amorphous TiO2 with 4.1 OH per nm², reaction O-H* + Hf(NMe2)4 → O-Hf(NMe2)3* + HNMe2 (Hf(NMe2)4 = tetrakis(dimethylamido)hafnium) at a full inhibitor layer of acetic acid (bound by AcOH + OH* → C2H3O2* + H2O; 4.1 per nm²), less one molecule per cell,, 1.46 nm² cell, gas at 10 Pa by transition-state theory on HSE06-D3(BJ)//r2SCAN+rVV10 (remark: not checked against measurements; from a constrained structure, not a true saddle; one patch of a glass that a learned potential made; with estimated vibrations) -> log10 of the backward rate constant (s⁻¹) at 250 °C 2.5, log10 of the reactive sticking probability at 250 °C 0.0
reaction Ir(Cp)* → Ir* + (Cp)* on Ir(211) by harmonic transition-state theory on optB88-vdW//rev-vdW-DF2 (remark: the same calculation in rev-vdW-DF2 missed its lab check on barriers; no saddle, and the path may rise further) -> log₁₀ of the forward rate constant k_f (s⁻¹) at 200 °C 7.6, log₁₀ of the forward rate constant k_f (s⁻¹) at 300 °C 8.5, log₁₀ of the forward rate constant k_f (s⁻¹) at 400 °C 9.2, base-10 logarithm of the per-site reverse rate constant in s⁻¹ at 300 °C and unit coverages 8.8
gas-phase dissociation Rh(acac)(chd)⁺ → Rh(chd)⁺ + acac, acac: acetylacetonato, chd: 1,3-cyclohexadiene by ωB97M-V//ωB97X-D3(BJ) (remark: not checked against measurements) -> dissociation energy at 0 K 3.26 eV
GaP (F-43m), slip by 1/2[1-10] on (111), in the glide set by LDA on r2SCAN geometries (remark: not checked against measurements) -> unstable stacking energy, atoms relaxed only perpendicular to the fault plane 4088 mJ/m²
Si(100)-(2×1) with H-Si-Si-H surface dimers (one H per dimer atom), reaction Si-H* + MoO2Cl2 → Si-MoO2Cl* + HCl (with one of its O inserted into a bond of the surface), 1.18 nm² cell by r2SCAN+rVV10 (remark: this method missed its lab check on barriers; a lower, reacted state exists; a spin crossing wasn't calculated; a structure isn't fully relaxed; other bonds change too; the saddle may be that of another motion) -> energy barrier with respect to the adsorbed state 1.09 eV
clean Mo(110) surface, Cl atom (bonded to Mo, and to 2 Mo of the surface) of intact adsorbed MoO2Cl2, coverage 0.89 per nm² by r2SCAN on r2SCAN+rVV10 geometries (remark: partly dissociated, with a bond stretched by over 18%; at best metastable, as a reacted form is lower) -> Bader effective charge of chlorine in the ground state -0.64 e, QTAIM charge of Cl in the presence of the core hole, including the hole's charge -0.07 e, screening electrons gained by the adsorbate with the core hole (Bader count, which overstates charge transfer) 0.61
the reaction CHNH* → CNH* + H* on Al/Sc-terminated Al3Sc(111) by rev-vdW-DF2 (remark: this method missed its lab check) -> activation energy from the adsorbed reactant 1.61 eV
gaseous CuI, name: copper monoiodide by r2SCAN-D4//ωB97X-D3(BJ) (remark: not checked against measurements) -> adiabatic electron affinity (AEA) 1.59 eV
single indium atom substituted into the copper lattice 5.4 Å beneath the (100) face by RPBE on rescaled rev-vdW-DF2 geometries (remark: the same calculation in rev-vdW-DF2 missed its lab check on pure metals) -> ΔE_sub (In from InH3(g) − 3/2 H2(g), Cu to Cu(s)) -1.37 eV
ring-opening reaction of cyclo[C(C)CCHC(CC)CHCH]* to adsorbed CCHC(CC)CHCHCC over Ru(0001) by rev-vdW-DF2 (remark: this method missed its lab check) -> activation energy from the adsorbed reactant 1.07 eV
InGaZnO4 (R3m) with Ge on 25% of the Zn sites (3.1×10²¹ cm⁻³), crystal with Ga and Zn in separate layers, periodic array of neutral dopants, at the undoped r2SCAN lattice, no spin-orbit coupling by TASK on r2SCAN geometries (remark: not checked against measurements) -> band velocity at E_F normalised to the undoped value after correction for band folding by the dopant array 1.11, Bloch character of the unfolded band at the Fermi energy 74 %, Ge contribution to the band at the Fermi level 10 %, pre-doping band weight on the replaced atom at E_F 1.9 %
NiSi2 (Fm-3m, cubic), free-standing 0.62 nm thick (111) film, 6 atomic layers, both faces Si-terminated and cut 0.78 Å above the next Ni layer, with 8 O atoms/nm² adsorbed in an ordered layer on the top face, 300 K, current along [10-1], by projection on atomic spheres by DFT (r2SCAN) -> ballistic conductance fraction on the O adatoms 5.8 %, fraction of the ballistic conductance carried by layer 1 from the top (Si) 5.6 %, fraction of the ballistic conductance carried by layer 2 from the top (Ni) 24.3 %, fraction of the ballistic conductance carried by layer 3 from the top (Si) 6.4 %, fraction of the ballistic conductance carried by layer 4 from the top (Si) 5.0 %, fraction of the ballistic conductance carried by layer 5 from the top (Ni) 35.9 %
chlorinated monoclinic HfO2(-111), with 9.2 Cl per nm², reaction Hf* + 4 Cl* + HNMe2(g) → Hf vacancy + HfCl3(NMe2)(g) + HCl(g) at a top Hf atom (originally bonded to 4 O and 3 Cl), 1.31 nm² cell by HSE06-D3(BJ)//r2SCAN+rVV10 (remark: r2SCAN+rVV10 missed its lab check on which materials etch; includes the strain of a crowded layer; may include a rearrangement of the surface) -> total reaction energy per atom removed 2.62 eV
splitting of a free SnF3(NH2) molecule into neutral SnF2(NH2) and F fragments by r2SCAN-D4//ωB97X-D3(BJ) (remark: not checked against measurements) -> ΔE_diss(0 K) 4.52 eV
two-atom system of uncharged H and Ba in free space, lowest electronic state found, relative to the separate atoms by scalar-relativistic ωB97M-V (remark: not checked against measurements) -> pair potential V(r) at r = 1.2 Å 6.540 eV, pair potential V(r) at r = 1.3 Å 3.981 eV, pair potential V(r) at r = 1.4 Å 2.157 eV, pair potential V(r) at r = 1.5 Å 0.834 eV, pair potential V(r) at r = 1.6 Å -0.131 eV, pair potential V(r) at r = 1.8 Å -1.329 eV
CH3CH2CH3 adsorbed on Al-terminated Al3Ti(110) by optB88-vdW//rev-vdW-DF2 (remark: the same calculation in rev-vdW-DF2 missed its lab check) -> chemisorption or physisorption energy (negative if bound) -0.33 eV, formation energy relative to CH4(g) and H2(g) 1.00 eV